DFT results

With HSE06 hybrid DFT, we obtain for a (100) film of YHfSb (about 8 Å thick (on the ordered crystal's own axes)) a density of states N(E) averaged over approximately E<sub>F</sub> ± 0.2 eV of 0.874 states/eV per atom.

With r2SCAN meta-GGA, we obtain for nickel at the vanadium position (Ni<sub>V</sub>) in spinel Mg<sub>2</sub>VO<sub>4</sub> (1 in 4) a density of states N(E) averaged over approximately E<sub>F</sub> ± 0.4 eV of 0.258 states/eV per atom, a DOS spin polarization near E<sub>F</sub> of 14.70 %, a total spin magnetic moment of the cell of 4.429 μ_B and a largest atomic spin magnetic moment of 1.905 μ_B.

Calculations on tellurium at the tungsten position (Te<sub>W</sub>) in tungsten diarsenide in C2/m, no. 12 (1 in 12) with rev-vdW-DF2 yield a density of states N(E) averaged over approximately E<sub>F</sub> ± 0.4 eV of 0.413 states/eV per atom.

Calculations on a neutral magnesium vacancy defect (v<sub>Mg</sub>) in CaMgF<sub>4</sub> in C2/c, no. 15 (24-atom cell) with r2SCAN meta-GGA (remark: doubtful: the moment doesn't fit the electron count, so bands are partly filled on this k-mesh) yield a total spin magnetic moment of the cell of 1.025 μ_B and a largest atomic spin magnetic moment of 0.560 μ_B.